Calculated properties

cubic Ag3Pb2Ge3P6 in I-43m, neutral silver vacancy
functional: r²SCAN
vacancy-induced Δμ_tot: 0.00 μB

trigonal BaMg2N2 in P-3m1, neutral barium vacancy
functional: r²SCAN+rVV10
vacancy-induced Δμ_tot: 0.00 μB

orthorhombic Rh6CdIn5 in Cmmm, neutral indium vacancy
functional: r²SCAN
vacancy-induced Δμ_tot: 0.00 μB

Cu5In17Se28 in P1, neutral Cu vacancy
functional: r²SCAN+rVV10
vacancy-induced Δμ_tot: 0.52 μB